Computed values

According to ωB97M-V//ωB97X-D3(BJ), the gas-phase reaction Rh(CH2CHCH2)3 + HI → Rh(CH2CHCH2)2I + CH3CHCH2 has a κ_Eckart (highest TS, 100 °C) of 2.3, a κ_Eckart (highest TS, 200 °C) of 1.6, a κ_Eckart (highest TS, 300 °C) of 1.4 and a κ_Eckart (highest TS, 400 °C) of 1.3. At the r2SCAN-D4//ωB97X-D3(BJ) level, the gas-phase ion-pair formation e⁻ + BMe3(OH2) → BMe2(OH2)⁺ + CH3⁻ + e⁻ (remark: not checked against measurements) shows a thermochemical threshold Eth(0 K) of 8.78 eV. At the PBE0-D3(BJ)//ωB97X-D3(BJ) level, the gas-phase dissociative electron attachment e⁻ + HfCl4(py) → HfCl3(py) + Cl⁻ (py: pyridine) (remark: not checked against measurements) shows a thermochemical threshold Eth(0 K) of 1.03 eV. At the harmonic transition-state theory on optB88-vdW//rev-vdW-DF2 level, the reaction Pt(acac)* → Pt(CH3C(O)CHC(CH2)O)* + H* on Pt(111) (acac: acetylacetonate) (remark: the same calculation in rev-vdW-DF2 missed its lab check on barriers) shows a lg(k_fwd/s⁻¹) at 200 °C of 3.1, a lg(k_fwd/s⁻¹) at 300 °C of 4.6, a lg(k_fwd/s⁻¹) at 400 °C of 5.6 and a log10 of the backward rate constant in site⁻¹ s⁻¹ at 300 °C and unit coverages of 4.2. At the r²SCAN level, a complex of a Ga antisite on the Zn site and Li on the Zn site in InGaZnO4 (space group P2/m, No. 10) (net charge 0, row-wise ordering of Ga and Zn atoms) shows a Bader charge of one O atom 1.4 Å from the defect center of -1.32 e, a Bader charge of one O atom 1.5 Å from the defect center of -1.31 e, a Bader charge of one Ga atom 1.6 Å from the defect center of 1.94 e, a 4-atom average of the O net atomic charge (Bader) at 2.7 Å from the defect center of -1.32 e, a 4-atom average of the Ga net atomic charge (Bader) at 2.8 Å from the defect center of 1.92 e and a Bader charge of one O atom 3.3 Å from the defect center of -1.30 e. At the transition-state theory on optB88-vdW//r2SCAN+rVV10 level, the reaction N-H* + AlMe2(OiPr) → N-AlMe2* + iPrOH (AlMe2(OiPr) = isopropoxodimethylaluminium) on a-Si3N4 with an areal density of 4.3 per nm² for NH2 and 4.3 per nm² for NH (1.16 nm² supercell, gas pressure 10 Pa) (remark: not checked against measurements; its edge-sharing tetrahedra may be unusually reactive; one patch of a glass that a learned potential made; the slab has a lower form) shows an Arrhenius desorption energy E_des of the gaseous product, T = 250 °C of 0.94 eV and a log10 of the rate coefficient for desorption of the gaseous product in s⁻¹ at 250 °C of 8.4. According to LAK + defect scattering theory, an interstitial P atom in RuAl (space group Pm-3m, No. 221) (remark: not checked against measurements; a host atom left its site as it relaxed) has a specific residual resistivity (dilute limit) of 4.26 μΩ cm per at.%. According to non-spin-polarized r2SCAN+rVV10//rev-vdW-DF2 in VASP, AlH(CH3)Cl* → AlHCl* + CH3* on Al3Ti(110) (remark: the same calculation in rev-vdW-DF2 missed its lab check; these minima needn't be the lowest) has a forward reaction barrier relative to the local minimum directly before the TS of 0.613 eV and a reverse barrier height measured from the first local minimum past the saddle point of 0.168 eV. According to transition-state theory on optB88-vdW//r2SCAN+rVV10, the reaction H2 → H* + H* on clean Mo(110) (1.12 nm² supercell, gas pressure 10 Pa) (remark: r2SCAN+rVV10 missed its lab check on barriers; assumes that the H is carried off) has a log10(net TOF / s⁻¹) at 150 °C, without competing reactions of 5.2, a log10(net TOF / s⁻¹) at 250 °C, without competing reactions of 5.2, a log10(net TOF / s⁻¹) at 350 °C, without competing reactions of 5.1 and a log10(net TOF / s⁻¹) at 450 °C, without competing reactions of 5.0. At the r2SCAN with semicore states level, an In atom (bonded to 5 O at 2.01 to 2.23 Å) in amorphous In-Ga-O with In:Ga = 3:1 (pristine structure from quench run 4) (remark: such values missed their lab check, which had only other elements; a learned potential made the glass) shows a QCC C_Q for In-115 of -303 MHz. According to optB88-vdW on rev-vdW-DF2 geometries, an ordered monolayer of the carboxylic acid C7H6O2 (R-COOH → RCOO* + ½ H2, R = phenyl) on clean Cu(111) (3.64 molecules/nm², 1 per cell) (remark: this kind of calculation missed its lab check; such changes were mostly too negative; noisy by about 0.05 eV) has a coating-induced work function change of -1.04 eV. At the PBEsol on r2SCAN geometries level, solute Co atoms in Ta (space group Im-3m, No. 229) (remark: the same calculation in r2SCAN missed its lab check) shows an equilibrium interstitial diffusion activation energy Q, measured from its lowest-energy site of 2.60 eV. According to DD-r2SCAN, vanadium on the Hf site in monoclinic HfO2 (M_tot = 0 μ_B at q = +1, M_tot = 1 μ_B at q = 0) (remark: such values missed their lab check) has a vertical emission energy for radiative electron capture at charge state +1 of 3.47 eV and an optical ionization energy (vertical) for electron detrapping from charge 0 of 5.79 eV. According to a collision-limit estimate on r2SCAN-D4//PBE0-D3(BJ), the gas-phase reaction Sn(NiPr2)4 → Sn(NiPr2)3 + NiPr2 (remark: not checked against measurements) has a log10(k∞,max/s⁻¹) at 200 °C of 5.8, a log10(k∞,max/s⁻¹) at 300 °C of 8.7 and a log10(k∞,max/s⁻¹) at 400 °C of 10.6. According to B2GP-PLYP-D3(BJ)//ωB97X-D3(BJ), gaseous GaH2I (name: dihydridoiodogallium) (remark: not checked against measurements; probably a little low, as the bonds to iodine come out too short) has a VEA of 0.32 eV and a negative-ion vertical detachment energy of 1.79 eV. According to r²SCAN, MoSi2 (space group I4/mmm, No. 139) (C11b-type, under equal biaxial tensile strains in (110), zero stress normal to the plane) (remark: past the first instability in r2SCAN) has a tension-positive in-plane direct stress along [001] at the highest stress reached of 35.6 GPa, an in-plane normal stress component orthogonal to [001] at the stress maximum (positive if tensile) of 33.6 GPa, a smallest molybdenum–silicon separation at maximum stress between atoms that were neighbours at zero strain of 2.58 angstrom, a maximum Mo–Si bond length at peak stress (bonds as defined in the unstrained crystal) of 3.06 angstrom, a minimum Si–Si distance at maximum stress among atoms that are neighbors in the unstrained crystal of 2.73 angstrom and a longest Si–Si bond length at peak stress (bonds as defined in the unstrained crystal) of 3.07 angstrom. At the r2SCAN-D4//ωB97X-D3(BJ) level, the gas-phase dissociative ionization e⁻ + ZrF4(PH3) → ZrF3(PH3)⁺ + F + 2 e⁻ (remark: not checked against measurements) shows a thermochemical threshold Eth(0 K) of 12.88 eV. According to r2SCAN+rVV10, the reaction Si-H* + SnCl4 → Si-SnCl3* + HCl on Si(110) surface with each topmost Si atom capped by one hydrogen atom (surface cell area 1.25 nm²) (remark: not checked against measurements) has an energy of the adsorbed products relative to the separated reactants of -0.30 eV, a ΔEr for non-interacting reactants going to non-interacting products of -0.03 eV and a desorption energy E_des of the gas-phase product of 0.27 eV. At the HSE level, Cd on the Al site in wurtzite AlN (lowest-energy structure taken separately for each charge) (remark: not checked against measurements) shows a lowest principal value of the force dipole tensor at defect charge q = +1, Fermi level at the top of the valence band (positive when it dilates the crystal) of 8.2 eV, a middle eigenvalue of the elastic dipole tensor, charge state +1, EF at the valence band maximum (positive for lattice expansion) of 14.2 eV and an elastic dipole tensor, max. principal value (q = +1, EF at VBM, > 0 for expansion) of 17.4 eV. According to r2SCAN+rVV10, HF adsorbed on bare rutile SnO2(110) (coverage 0.78 per nm², reacted: split into F (on Sn) and H (on O), 1 F-H bond opened) has a shortest bond from adsorbate F to surface Sn of 1.96 angstrom, a shortest bond from adsorbate H to surface O of 0.98 angstrom and a shortest hydrogen bond donated by surface O-H groups, H···F distance of 1.94 angstrom. At the transition-state theory with Eckart tunneling on r2SCAN-D4//ωB97X-D3(BJ) level, the gas-phase ligand-exchange reaction Pt(CH3)2(CO)2 + SiH2Cl2 → Pt(CH3)Cl(CO)2 + SiH2ClCH3 (remark: not checked against measurements; part of the path wasn't followed, so the barrier may be higher) shows a log10 of the high-pressure-limit rate constant (cm³ molecule⁻¹ s⁻¹) at 100 °C of -40.2, a log10 of the high-pressure-limit rate constant (cm³ molecule⁻¹ s⁻¹) at 200 °C of -35.1, a log10 of the high-pressure-limit rate constant (cm³ molecule⁻¹ s⁻¹) at 300 °C of -31.7 and a log10 of the high-pressure-limit rate constant (cm³ molecule⁻¹ s⁻¹) at 400 °C of -29.3. According to r2SCAN + Landauer transport, Σ5 (210)[001] symmetric tilt grain boundary of Cu3Au-type Al3Sc with substitutional Zn on Sc sites (boundary loaded with 0.89 solute atoms per nm²) (remark: this method missed its lab check on pure metals' clean boundaries; may not be converged) has an excess specific resistance relative to the clean boundary of 0.16 fΩ m², a specific resistance of 1.69 fΩ m², an average probability of electron reflection of 49.4 % and a G/A (Landauer) of 0.2915 ×10¹⁵ S/m². At the HISS level, O_i defect in amorphous In-Ga-Zn oxide, cation ratio In:Ga:Zn = 2:1:3 (at a site where it rests at charge 0 as a peroxide ion, with O bonded to Zn at 2.14 Å, In at 2.27 Å, In at 2.34 Å, and O bonded to Zn at 2.06 Å, Zn at 2.07 Å, Ga at 2.23 Å) (remark: a learned potential made the glass; not checked against measurements, and a related check on crystals missed; a single hole may be bound too weakly; one site in one model; includes a lasting rearrangement of the glass) shows an effective correlation energy U of -1.29 eV. According to ωB97M-V//ωB97X-D3(BJ), gaseous InH3(OMe2) (name: (dimethyl ether)trihydridoindium) (remark: DFT may falsely share the charge between the ion's pieces) has an E(cation//rearranged cation) − E(cation//neutral) of -1.32 eV. According to r²SCAN, ferroelectric Pca21-phase Hf0.25Zr0.75O2 with uncompensated V_O (6.25% of O sites) (σ = 0, Zr24Hf8O60 SQS (one configuration), homogeneous P reversal through Pbcm, O anions traversing the metal planes) (remark: the same calculation in r2SCAN+rVV10 missed its lab check; real films switch at far lower fields) has an ideal coercive field from the steepest point of the switching energy profile, forward of 13.6 MV/cm and a homogeneous-switching coercive field from the path's steepest slope, backward of 12.5 MV/cm. At the r²SCAN level, interstitial O in YAl3N4 (space group Cm) (an ordered alloy) shows a QTAIM charge of the O atom with the defect in the 0 charge state of -1.12 e and a QTAIM charge of the O atom with the defect in the -2 charge state of -1.67 e. At the TASK on r2SCAN geometries level, InGaZnO4 (R3m) with H on 1.56% of the O sites (7.7×10²⁰ cm⁻³) (crystal with Ga and Zn in separate layers, periodic array of neutral dopants, site beside 1 Ga and 3 Zn, at the undoped r2SCAN lattice, no spin-orbit coupling) (remark: not checked against measurements) shows a free electrons per dopant of 1. At the HSE06 on r2SCAN geometries level, an O atom (bonded to 1 In, 1 Ga and 1 Zn; 1.66 Å from the defect) at interstitial H (charge -1; as a hydroxyl; nearest metals In at 2.6 Å, In at 2.6 Å, Ga at 2.6 Å, In at 3.0 Å and In at 3.1 Å) in In-Ga-Zn oxide (amorphous, 2:1:1 metal atomic ratio) (remark: such values missed their lab check; a learned potential made the glass; it may ionize in a larger cell; metals trap two of the electrons, and in HSE06 such forms are almost never as stable as charge +1; includes a lasting rearrangement of the glass) shows a C_Q(¹⁷O) of 1.67 MHz. According to ωB97X-D3(BJ), the first-order saddle point on the gas-phase protolysis pathway from GaF3 + HCOOH to Ga(HCOO)F2 + HF (singlet-state reaction) has a magnitude of the imaginary wavenumber of 184 cm⁻¹ and a Hirshfeld charge of the first reactant fragment of -0.04 e. According to LDA on r2SCAN+rVV10 geometries, a free-standing (-111) film of 6 cation layers cut from monoclinic (P21/c) HfO2 (bare, doped with 1 Al for Hf and 1 interstitial H per 44 Å² cell, dopants in the outermost cation layer) (remark: not checked against measurements) has an Al dopant formation energy with α-Al2O3 and H2O as sources and monoclinic HfO2 as sink of -0.268 eV per Al and a doping-induced shift of the dopant-side vacuum level relative to the far-side vacuum level of -0.31 eV. At the r2SCAN+rVV10 level, wurtzite Al0.75Sc0.25N containing 8.33 at.% gallium relative to total cations ((0001) film, +3% biaxial strain, Al32Sc12Ga4N48 SQS cell, homogeneous polarization switching via the h-BN-like structure) (remark: not checked against measurements) shows a ferroelectric switching barrier of 126.2 meV per formula unit and a total energy change on polarization reversal with the dopant configuration frozen of 4.2 meV per formula unit. At the ωB97M-V//ωB97X-D3(BJ) level, gaseous NiH(dmap)⁺ (cation of: (1-dimethylamino-2-propoxo)hydridonickel) shows a spin multiplicity of the ground state of 2.